- the reaction Ir(C2H4)2(Cp)* → Ir(cyclo[CCHCHCHCH])(C2H4)2* + H* on Ir(100): harmonic transition-state theory on r²SCAN+rVV10//rev-vdW-DF2 (remark: the same calculation in rev-vdW-DF2 missed its lab check on barriers) log10 of the forward rate constant in s⁻¹ (200 °C) 8.5, log10 of the forward rate constant in s⁻¹ (300 °C) 9.2, log10 of the forward rate constant in s⁻¹ (400 °C) 9.7, log10 of the reaction probability per collision from the gas (300 °C) 0.0
- intragranular diffusion of Ge in bulk Ru: DFT-r2SCAN (remark: this method missed its lab check) energy of the substitutional Ge above the most stable state of Ge there 0.00 eV, energy of the pair of substitutional Ge and a vacancy on Ru sites above the most stable state of Ge there 2.39 eV
- AlN, Sc_Al–V_Al, total magnetic moment 1 μB for q = -2 and 0 μB for q = -3, metastable configuration at q = -2: HISS (remark: such values missed their lab check) vertical emission energy if radiative (electron capture at charge -2) 2.40 eV, vertical photoionization energy (electron release from charge -3) 4.26 eV, vertical emission energy if radiative (hole capture at charge -3) 2.36 eV, vertical photoionization energy (hole release from charge -2) 4.22 eV
- 3C-SiC (space group F-43m, cubic), Cu_Si defect, 3C polytype, charge -1, spin 1, about C3v symmetry, nucleus: Cu with 4 C at 1.99 to 2.02 Å, part of the defect and with the most spin: DFT-HSE06 (remark: transition-metal guests' couplings missed their lab check; much of the isotropic part may be the PAW potential's error; the orbital term is left out, and may be large) principal ⁶³Cu hyperfine value (smallest in size) -97.2 MHz, principal ⁶³Cu hyperfine value (middle in size) -97.2 MHz, principal ⁶³Cu hyperfine value (largest in size) -250 MHz, core-polarization part of the isotropic ⁶³Cu hyperfine coupling -63.9 MHz
- corundum (Al2O3), C_O defect, spin magnetic moments of 1 and 2 μB in charge states +1 and 0, respectively: DFT-r2SCAN (remark: one charge is never the lowest (negative U); this method missed its lab check) transition level above valence band (+1/0) 1.88 eV, transition level below conduction band (+1/0) 5.27 eV
- hexagonal La2O3, Ge_La defect, charge 0, spin 1/2, about C3v symmetry, nucleus: O with 5 La at 2.39 to 2.84 Å, 3.39 Å from the atom with the most spin, mean of 3 alike: DFT-HSE06 (remark: this charge is never the stable one) net p spin on the atom (in its PAW sphere) 0.005 electrons
- a-In-Zn-O (cation ratio In:Zn = 2:1), O atom (neighbours In at 2.12 Å (which has 6 O), In at 2.12 Å (3 O), In at 2.13 Å (5 O), In at 2.42 Å (6 O); 2.65 Å from the defect) at an O vacancy holding two H (charge 0; as two H on metals; the missing O was bonded to 4 In; nearest metals In at 1.7 Å, In at 2.4 Å, In at 2.4 Å, In at 2.8 Å and Zn at 3.7 Å): DFT-r2SCAN (remark: such values missed their lab check; a learned potential made the glass; includes a lasting rearrangement of the glass) quadrupole coupling C_Q of ¹⁷O 2.97 MHz, field-gradient asymmetry η 0.52
- O interstitial in amorphous In-Zn-O (In:Zn = 1:3), at a site where it sits at charge 0 as a peroxide ion, one O bonded to Zn at 1.98, 2.04 and 2.42 Å, the other O to Zn at 1.98 and 2.04 Å, E_F at the CBM, referenced to ½O2: HISS (remark: a learned potential made the glass; not checked against measurements, and a related check on crystals missed; a single hole may be bound too weakly; one site in one model; includes a lasting rearrangement of the glass) formation energy (charge -1) 0.25 eV
- orthorhombic Sb2Se3 (space group Pnma), Be on Sb's site, on the 4c site with 6 Se neighbours at a mean 2.95 Å: r²SCAN+rVV10 with HSE06 band edges (remark: this method missed its lab check) transition level above valence band (+1/-1) 0.48 eV, transition level below conduction band (+1/-1) 0.94 eV
- vapor-phase conversion of Zr(CH3)3Cl and Al(CH3)3 into Zr(CH3)4 and Al(CH3)2Cl by exchange of ligands: ωB97M-V//ωB97X-D3(BJ) (remark: not checked against measurements) reaction enthalpy at 298 K 42.8 kJ/mol, Gibbs energy of reaction at 100 °C and 1 bar 38.5 kJ/mol, Gibbs energy of reaction at 200 °C and 1 bar 37.2 kJ/mol, Gibbs energy of reaction at 300 °C and 1 bar 35.8 kJ/mol, Gibbs energy of reaction at 400 °C and 1 bar 34.3 kJ/mol
- polar orthorhombic (Pca21) ZrO2 with La on 12.5% of the cation sites and W on 6.25% of the cation sites, stress-free, one quasi-random Zr26La4W2O64 cell: r²SCAN+rVV10 effective coordination number of La 6.8, mean bond length of La 2.388 Å, effective coordination number of Zr 6.5, mean bond length of Zr 2.145 Å, effective coordination number of W 5.2, mean bond length of W 1.907 Å
- Al(acac)(CH3)/Rh(100), acac: acetylacetonate: rev-vdW-DF2 net Bader charge on the adsorbate 0.17 e, work function change on adsorption (one adsorbate per 1.16 nm²) -0.81 eV, highest harmonic wavenumber of the adsorbate 3061 cm-1
- orthorhombic IrSi (space group Pnma, orthorhombic), vacancy-mediated migration of gallium, Si-site species + V_Si pair, cell setting with b < a < c: PBEsol on r²SCAN geometries (remark: the same calculation in r2SCAN missed its lab check) activation energy of diffusion at a fixed vacancy concentration 1.07 eV
- perovskite-type SrTiO3/CaTiO3 superlattice with (110) interfaces, 2/2 cation-layer repeat, stress σ = 0, SG P-1, axes a_pc ≤ b_pc: DFT-PBEsol (remark: the same calculation in r2SCAN+rVV10 missed its lab check; omits the quantum motion that keeps real SrTiO3 non-polar) soft-mode frequency along a 33 cm-1, soft-mode frequency along b 33 cm-1, soft-mode frequency along c 93 cm-1, soft-mode share of the ionic permittivity along a 0.20, soft-mode share of the ionic permittivity along b 0.96, soft-mode share of the ionic permittivity along c 0.10
- a-Si3N4 terminated by F (4.3 nm⁻²) and NH (4.3 nm⁻²), O atom (in C2H3O2; bonded to C, and to Si of the surface) of reacted acetic acid (split into C2H3O2 (on Si) and H (on N)), surface coverage 0.86 nm⁻²: PBEsol ΔSCF on r²SCAN+rVV10 geometries (remark: not checked against measurements; one small patch, and a learned potential made the glass; the surface is metastable, as it has a lower form; other products may be lower) core-level O 1s binding-energy shift (relative to O bonded to C in gaseous AcOH) -0.63 eV
- a single Sb adatom at an A step (with a square microfacet) of Cu(111): RPBE (remark: the same calculation in r2SCAN+rVV10 missed its lab check on barriers) hopping barrier on the upper terrace 0.048 eV, hopping barrier along the step's foot 0.322 eV, barrier for descending the step by a hop, from its upper edge 0.596 eV, Ehrlich-Schwoebel barrier by a hop (descent saddle less terrace saddle) 0.424 eV, barrier for descending the step by exchange, from its upper edge 0.113 eV, Ehrlich-Schwoebel barrier by exchange (descent saddle less terrace saddle) -0.059 eV
- Cl substituting for Sc at the coincidence interface of Al3Sc(111) with Si-terminated 3C-SiC(111), most favorable segregation site, 1 solute per 1.16 nm², supercell with 4:13 surface cells, rotation angle 13.9°, in-plane strains in SiC of 4.1% and 4.1%: DFT-r2SCAN (remark: an idealized interface, with no sites tried inside the SiC) shortest Cl-Si distance from the solute 2.10 Å, shortest Cl-Al distance from the solute 2.89 Å, Bader charge of the Cl solute -0.97 e, Hirshfeld magnetic moment of the Cl solute 0.00 μB, Voronoi volume of the Cl solute 18.8 Å³
- reaction Al(N(CH3)2)(iPr-amd)* → Al(iPr-amd)* + N(CH3)2* on Al-terminated NiAl(100), iPr-amd: N,N'-diisopropylacetamidinate: harmonic transition-state theory on rev-vdW-DF2 (remark: this method missed its lab check on barriers) log10 of the forward rate constant in s⁻¹ (200 °C) 3.2, log10 of the forward rate constant in s⁻¹ (300 °C) 4.8, log10 of the forward rate constant in s⁻¹ (400 °C) 5.9, log10 of the backward rate constant in s⁻¹ (300 °C, per site at unit coverages) 2.1
- hexagonal TaSi2 (space group P6222, hexagonal), vacancy-mediated migration of potassium, on the Si sublattice, in a pair with one Si vacancy: optB86b-vdW on r²SCAN geometries (remark: not checked against measurements; activation energies built on it missed their lab check) migration barrier (along [001]) 2.47 eV, upper bound on the migration barrier (in all three dimensions) 2.51 eV, top of the highest hop in which the guest moves (above the lowest guest-vacancy pair) 2.24 eV
- the reaction MoF6* → MoF5* + F* on Si-terminated tetragonal MoSi2(112) precovered with 3.2 N(CH3)2 per nm², 1.24 nm² cell: RPBE//rev-vdW-DF2 (remark: the saddle is mainly another motion than the bond's breaking) activation barrier from the adsorbed reactant 0.84 eV
- HF + Si(OH)3(SbH2) reaction yielding SiF(OH)3 + SbH3 in water, un-ionized molecules at 1 M in pure water, without explicit solvation: ωB97M-V/SMD//B3LYP-D4 (remark: checked against only a few measurements; the continuum hydrates HF too weakly) Gibbs energy of reaction at 25 °C -131.2 kJ/mol, electronic energy of reaction -120.9 kJ/mol
- cyclo[CH2CHCHCH2CHCHCHCH] adsorbed on Al/Cu-terminated θ-CuAl2(101): detailed balance with unit sticking on optB88-vdW//rev-vdW-DF2 (remark: the same calculation in rev-vdW-DF2 missed its lab check on binding energies; the surface itself rearranges) log10 of the desorption rate constant in s⁻¹ (200 °C) 7.8, log10 of the desorption rate constant in s⁻¹ (300 °C) 9.7, log10 of the desorption rate constant in s⁻¹ (400 °C) 11.0
- V_O near the orthorhombic HfO2(100)/amorphous Al2O3 interface, o-HfO2, d = 2.1 Å from interface 2, 3 Hf neighbours: DFT-r2SCAN (remark: one site in one model; the same calculation in HSE06 missed its lab check) effective correlation energy U (charge +1) 0.40 eV, effective correlation energy U (charge 0) 1.31 eV, effective correlation energy U (charge -1) -0.18 eV
- HfSiO4 (space group I41/amd), Al on Si's site next to B on Si's site, charge -1, spin 1/2, about Cs symmetry, nucleus: O with 1 Al at 1.73 Å and 2 Hf at 2.04 to 2.15 Å, 2.77 Å from the atom with the most spin, mean of 2 alike: r²SCAN on HSE06 geometries net spin on the atom (in its Voronoi cell) 0.028 electrons
- beta-Ga2O3 (space group C2/m, monoclinic), Fe_Ga–Si_Ga, lowest-energy configuration for each charge state: DFT-r2SCAN (remark: the pair may not be bound; the supercell may bias an open shell's anisotropy; not checked against measurements) slope of the formation energy with tensile biaxial strain in the (001) plane (charge +2, Fermi level at the valence band top) 89 meV/%, slope of the formation energy with tensile strain under uniaxial stress along [100] (charge +2, Fermi level at the valence band top) 38 meV/%
- CH3C(CH2)CH3 adsorbed on the silicon-terminated (112) face of tetragonal WSi2 already covered with 7.2 nitrogen atoms per square nanometer, lateral cell area: 1.24 nm²: rev-vdW-DF2 (remark: the surface itself rearranges) net Bader charge on the adsorbate -1.16 e, work function change on adsorption -0.26 eV, highest harmonic wavenumber of the adsorbate 3025 cm-1
- a-SiO2 terminated by OH at an areal density of 4.1 nm⁻², band of the O-H stretch of hydrogen-bonded OH bonded to Si (the higher in wavenumber of 2 such; one mode per cell) at the reacting site before the step O-H* + Si(nPr)(OMe)3 → O-Si(OMe)3* + C3H8, A_cell = 1.5 nm²: DFT-PBEsol (remark: not checked against measurements; one small patch, and a learned potential made the glass; rough, from few k-points) infrared intensity (per cell, summed over both in-plane directions) 650 km/mol
- supported iron cluster of 4 atoms on uncovered CoSi2(111) (Si-Co-Si trilayer-terminated), most stable horizontal arrangement: r²SCAN+rVV10 (remark: its magnetic state differs between methods; the flat form isn't level) shortest Fe-Fe distance within the cluster 2.45 Å, shortest distance to a surface Si atom 2.30 Å, net Bader charge on the cluster 0.57 e, net Hirshfeld spin moment on the cluster 10.3 μB, adhesion energy against the free cluster frozen in this shape (positive if bound) 14.80 eV
- S-substituted GaP (F-43m, P-site dopant fraction 6.25%, dopant concentration 1.5×10²¹ cm⁻³), without spin-orbit coupling, periodic arrangement of neutral dopant atoms, undoped bulk r2SCAN cell dimensions: DFT-r2SCAN (remark: not checked against measurements) shift of the valence band edge on doping (aligned at the host's cores) -0.132 eV, spectral weight kept by the valence band edge 97 %, share of the valence band edge on S 2.7 %, shift of the conduction band edge on doping (aligned at the host's cores) -0.104 eV, spectral weight kept by the conduction band edge 84 %, share of the conduction band edge on S 5.8 %
- a-Ga-Zn-O (cation ratio Ga:Zn = 1:1), O atom (bonded to 1 Ga and 2 Zn; 3.20 Å from the defect) at interstitial H (charge -1; as a hydroxyl; nearest metals Zn at 2.3 Å, Zn at 2.5 Å, Zn at 2.6 Å, Zn at 2.6 Å and Ga at 2.8 Å): HSE06 on r²SCAN geometries (remark: such values missed their lab check; a learned potential made the glass; metals trap two of the electrons) quadrupole coupling C_Q of ¹⁷O 4.19 MHz
- first transition state in water of acid In-P bond hydrolysis in In(OH)2(H2O)-PH2, cluster model of InP, with H3O⁺, no further explicit waters, etchant at 1 mol/L, hydrolysis; at this point: 2 H transfers: ωB97M-V/SMD//B3LYP-D4 In-P Wiberg bond order (bond to the leaving group) 0.77, intrinsic atomic orbital charge on the central In 1.50 e, intrinsic atomic orbital charge on the leaving P -0.02 e
- Si, Au_Si–In_Si, charge +1, spin 1/2, about Cs symmetry, nucleus: Si with 4 Si at 2.35 to 2.36 Å, 3.73 Å from the atom with the most spin, mean of 2 alike: DFT-HSE06 (remark: the isotropic part lacks core polarization) principal ²⁹Si hyperfine value (smallest in size) -7.74 MHz, principal ²⁹Si hyperfine value (middle in size) -8.20 MHz, principal ²⁹Si hyperfine value (largest in size) -20.4 MHz